Simulation summary

Calculations on a sheet of Pt3Te2 (space group I4/mmm) (3 layers) with PBE+D3(BJ) yield a workfunction of 3.76 eV.
With WC, we obtain for the (100) facet of Fe$_2$As (space group P4/nmm, #129) (7.1-Å-thick slab) a DOS within ~0.2 eV of E$_F$ of 1.111 states/eV per atom, a spin polarization near the Fermi level of -38.09 % and a largest local magnetic moment (spin contribution) of 2.388 Bohr magnetons.
Calculations on ordered Mg$_{0.2}$Zn$_{0.8}$S (space group R3m, #160) with DFT (LDA) yield a lattice parameter a of 3.786 Å, a c-axis lattice parameter of 46.57 Å, a calculated density of 3.844 g/cm³, an average nearest-neighbor distance ⟨d$_{NN}$⟩ of 2.305 Å and a minimum interatomic distance of 2.295 Å.
Calculations on a neutral O vacancy (site 3 of 6) in HgZnSeSO8 (space group Pm) (24-atom cell) with DFT (LDA) yield a calculated largest energy gap near the Fermi level of 1.770 eV and a calculated HOMO-LUMO energy gap ΔE$_{HL}$ of 1.770 eV.
Calculations on SeS (space group P4/mmm) with DFT (LDA) yield an average volume per atom of 18.7 Å³/atom.
Calculations on a sheet of TaMo3Se8 with DFT (r2SCAN) yield a lattice parameter a of 3.369 Å, a cell length b of 11.66 Å and a geometric thickness (center to center of the outermost atoms) of 3.329 Å.
With r²SCAN+rVV10, we obtain for ZrTaTe$_3$S (space group Pm, #6) (remark: doubtful: it includes the strain energy of another functional's geometry) an E$_{mix}$ (ref. TaZrS$_4$ and TaZrTe$_4$, both P2/m) of 23.81 meV atom⁻¹.
Calculations on a freestanding sheet of 2H-SnS$_2$ (space group P-3m1, #164) (3-layer) with PBE+D3(BJ) yield a calculated bandgap of 1.50 eV. Experimentally, SnS2 (P-3m1) has a band gap of 2.27 eV (monolayer).
With DFT (PBE), we obtain for a (110)-oriented film of FeCo (approximately 8 Å thick, with Pt on the outermost Fe sites) a workfunction of 5.25 eV.
With DFT (PBE), we obtain for the (11-20) facet of Ga$_2$In$_3$P$_4$As (space group R3m, #160) (4.1-Å-thick slab) an average nearest-neighbor distance ⟨d$_{NN}$⟩ of 2.414 Å, a separation of the film's two opposite outermost atomic planes of 2.932 Å and a minimum interatomic distance of 2.311 Å.
With GFN1-xTB (tight binding), we obtain for B$_4$PN$_3$ (space group P-43m, #215) (remark: doubtful) a m$_e$* of 0.52 m_0.
With DFT (PBEsol), we obtain for Cu (space group Fm-3m, #225) a DOS within ~0.2 eV of E$_F$ of 0.296 states/eV per atom and a Fermi velocity averaged over the Fermi surface of 10.98 10⁵ m/s.
Calculations on a gallium-on-silicon substitution in willemite-II Si$_3$N$_4$ (site fraction 1/12) with PBE0 (remark: doubtful) yield a cell spin magnetic moment of 0.242 Bohr magnetons and a largest local magnetic moment (spin contribution) of 0.019 Bohr magnetons.
Calculations on a sheet of Bi2Te3 (space group R-3m) (2 layers) with hybrid DFT (HSE06) yield an ionization energy of 5.20 eV. Experimentally, Bi2Te3 (R-3m) has an ionisation energy of 5.3 eV (photoemission threshold).
Calculations on a neutral Ta-on-Nb antisite in TaNbP4 (space group Cm) (36-atom cell, from the pure elements) with TPSS (remark: doubtful: it includes the strain energy of another functional's geometry) yield an E$_f$ of 0.00 eV.
Calculations on a neutral indium antisite on the selenium site in β-InSe (space group P6$_3$/mmc, #194) (32-atom simulation cell, Se-rich chemical potentials) with DFT (LDA) yield an E$_f$ of 3.52 eV.